compound; symmetry; functional; largest instantaneous local moment along one axis by DMFT [μB]; paramagnet's largest lasting local moment along one axis by DMFT [μB]; gap of the paramagnet by DMFT [eV]
FeBi3O7; P2_1, no. 4; PBEsol+DMFT at 600 K, paramagnetic; 4.69; 4.65; 1.0